First-principles data

amorphous Ga-Zn oxide (Ga:Zn = 1:5), O atom (bonded to 1 Ga and 2 Zn; 3.36 Å from the defect) at an O vacancy holding one H (charge -1; as H on metal; the missing O was bonded to 4 Zn; nearest metals Zn at 1.6 Å, Zn at 1.8 Å, Zn at 1.8 Å, Zn at 2.5 Å and Zn at 3.4 Å) by LAK on r²SCAN geometries (remark: such values missed their lab check; a learned potential made the glass; metals trap two of the electrons, and in HSE06 such forms are almost never as stable as charge +1) => ¹⁷O NMR quadrupolar coupling parameter C_Q 4.02 MHz
bixbyite In2O3 (Ia-3), vacancy of In next to interstitial F, on the In site with 6 O neighbours at a mean 2.19 Å, net spin 2 μB at charge 0 and 1 μB at charge -1 by DFT-HSE06 (remark: the same atoms are lower as another defect; one charge is never the lowest (negative U)) => (0/-) level relative to the valence band maximum 2.04 eV, (0/-) level's depth below the conduction band minimum 0.56 eV
aqueous reaction between the HF$_2$⁻ anion and SiH(SiH$_3$)(OH)-H (a cluster analogue of silicon) that breaks the Si–H bond, 3 further explicit waters, etchant at 1 mol/L, associative path by PBE0-D3(BJ)/SMD//B3LYP-D4 (remark: this method missed its lab check) => Gibbs energy change ΔG for forming the prereaction complex from the separated reactants at 25 °C 18.6 kJ/mol, G(TS1) − G(separated reactants) for Si–F formation at 25 °C 58.0 kJ/mol, ΔG(separated reactants → intermediate adduct) at 25 °C 33.8 kJ/mol, Gibbs free energy ΔG at 25 °C of the second transition state, in which the Si–H bond breaks and hydrogen is transferred, referenced to infinitely separated reactants 48.4 kJ/mol, ΔG(separated reactants → product complex) at 25 °C -66.0 kJ/mol
β-Si$_3$N$_4$(10-10) terminated with 4.5 NH$_2$ and 4.5 NH per nm², at an adsorbed HF coverage of 3.0 per nm², 1.32 nm² cell by HSE06//r²SCAN+rVV10 => valence band edge of the top half of the slab, referenced to the vacuum level -5.29 eV, local LUMO energy in the slab's upper half (vacuum level as zero) -0.72 eV
amorphous In-Ga-Zn oxide (In:Ga:Zn = 3:1:1), O atom (bonded to 3 In and 1 Zn; to 2 In and 1 Zn without the defect; 1.91 Å from the defect) at an O vacancy with one H 3.6 Å away (charge -1; as H on metal; the missing O was bonded to 2 In and 1 Zn; the metals nearest to the vacant site are In at 1.6 Å, In at 2.1 Å, In at 2.2 Å, Zn at 2.6 Å and Zn at 3.1 Å) by DFT-r2SCAN (remark: not checked against measurements; a learned potential made the glass; it may ionize in a larger cell; metals trap two of the electrons, and in HSE06 such forms are almost never as stable as charge +1; without the cell's charged background, about 0.2 eV higher per unit of positive charge; with the core hole its sign may differ) => initial-state O 1s core-level shift (CLS) from the mean O binding energy in the defect-free film -0.27 eV, ΔE$_B$(O 1s, initial state) with respect to the same site in the defect-free cell 0.07 eV
monoclinic HfO2 (P21/c), Ba on Hf's site next to Sn on Hf's site, in its lowest form at each charge by DFT-HSE06 (remark: it may have changed its form; not checked against measurements) => change in defect formation energy at -2% biaxial strain in the (001) plane for charge state -2, with the Fermi level at the VBM 817 meV
Cl substituting for Si at the coincidence interface of B20 CoSi(001) with TiN(001), substituting for Si 0.9 Å from the interface plane, one solute atom per 0.77 nm², matched at 4:9 surface cells, rotated by 0°, TiN strained by -2.4% and -2.4% by DFT-r2SCAN (remark: not checked against measurements; an idealized interface, with no sites tried inside the TiN; r2SCAN probably overstates its magnetism; the host has moments that may be an artifact; the interface was relaxed in a higher electronic state; the solute relaxes over 1 Å off that site) => bulk-to-segregation-site energy difference for the solute, substitutional in bulk CoSi as reference (negative = exothermic segregation) -2.93 eV
a-In-Ga-O (cation ratio In:Ga = 1:5), Ga atom (bonded to 4 O; 3.48 Å from the defect) at an O vacancy holding one H (charge -1; as H on metal; the missing O was bonded to 1 In and 2 Ga; nearest metals In at 1.9 Å, Ga at 2.0 Å, Ga at 2.8 Å, Ga at 3.5 Å and Ga at 3.6 Å) by LAK on r²SCAN geometries (remark: such values missed their lab check; a learned potential made the glass; it may ionize in a larger cell; metals trap two of the electrons, and in HSE06 such forms are almost never as stable as charge +1) => C_Q (e²qQ/h) of ⁷¹Ga -16.7 MHz
interstitial hydrogen within the layer of free-standing single-layer 1T-ZrSe$_2$ by DFT-HSE06 (remark: depends on the cell's size; the same atoms are lower as another defect; not checked against measurements) => ΔH$_f$(q = 0) vs H$_2$ gas 1.57 eV
interstitial Si near the interface of HfO2/SiO2 on Si(001), 1.3 Å into the amorphous HfO2 from interface 2, the first interface of SiO2 with HfO2, bonded to 1 Hf + 3 O at charge +2, bonded to 3 O + 1 Si at charge 0 by DFT-HSE06 (remark: one site in one model; one charge is only metastable; includes a wider rearrangement of the stack; its depth differs with its charge; this method missed its lab check; includes rebonding) => mass-weighted structural difference between the equilibrium geometries in charge states +1 and 0 23.1 amu^½ Å
Si-Cl bond cleavage in Si(SiH$_3$)$_3$-Cl (cluster model of halogen-etched Si) by aqueous HF$_2$⁻, no further explicit waters, etchant at 1 mol/L, associative path by DLPNO-CCSD(T)/CBS//B3LYP-D4 plus ωB97M-V/SMD solvation (remark: this method missed its lab check; no saddle was found, so a constrained structure stands in for it; with so few waters the separated reactants lie too high, so the etchant seems too reactive) => Gibbs free energy of TS2 (Si–Cl bond cleavage) relative to the separated reactants at 25 °C -18.8 kJ/mol
a-In-Zn-O (cation ratio In:Zn = 2:1), O atom (bonded to 3 In and 1 Zn; 2.81 Å from the defect) at interstitial H (charge -1; as a hydroxyl; nearest metals Zn at 2.5 Å, In at 2.5 Å, Zn at 2.5 Å, In at 2.9 Å and Zn at 3.1 Å) by DFT-r2SCAN (remark: such values missed their lab check; a learned potential made the glass; it may ionize in a larger cell; metals trap two of the electrons, and in HSE06 such forms are almost never as stable as charge +1) => ¹⁷O NMR quadrupolar coupling parameter C_Q 3.25 MHz, η (EFG) 0.72
corundum (aluminum(III) oxide), (Ga$_{Al}$–N$_{O}$) defect complex, charge +4, C1 symmetry, local vibrational mode: the highest of 2 by DFT-r2SCAN => proportion of the vibrational mode's kinetic energy localised on the nitrogen of the defect 0.59, fractional contribution to the kinetic energy of the mode from one oxygen atom located 1.37 Å from the defect nitrogen 0.28, fractional contribution to the kinetic energy of the mode from one oxygen atom located 1.39 Å from the defect nitrogen 0.08, tilt of the defect N atom's oscillation direction away from the c-axis 24 degrees
zinc-blende cadmium monosulfide, Br$_{S}$ center by r²SCAN with HSE06 band edges + a hydrogenic model with r²SCAN's band mass (remark: this method missed its lab check) => (+/0) level relative to the valence band maximum 2.08 eV, (+/0) level's depth below the conduction band minimum 0.03 eV [expt.: CdS (P63mc): defect level below the conduction band 32.5 meV (for Br, donor)]
AlN (aluminium nitride), (O$_{N}$–Sc$_{Al}$) defect complex, charge 0, spin 1/2, about C1 symmetry, nucleus: Al with 4 N at 1.87 to 1.90 Å, 5.31 Å from the atom with the most spin by DFT-HSE06 => ²⁷Al quadrupolar coupling constant 2.14 MHz, quadrupole asymmetry parameter 0.55, Voronoi spin population of the atom 0.010 electrons, spin-up minus spin-down s occupation in the atom's PAW sphere 0.003 electrons, atomic p spin population ρ$_p$ (PAW sphere) 0.003 electrons, atomic d spin population ρ$_d$ (PAW sphere) 0.001 electrons
aqueous cleavage of the Si-Si bond of SiF$_3$-SiH$_2$PH$_2$ (a cluster model of phosphorus-doped silicon) by HF$_2$⁻, 3 further explicit waters, etchant at 1 mol/L, associative path by LC-ωPBE-D3(BJ)/SMD//B3LYP-D4 (remark: this method missed its lab check; the change with temperature is unreliable) => log10 of the pseudo-first-order Eyring rate constant per bond in s⁻¹ at 80 °C and 1 mol/L etchant 1.6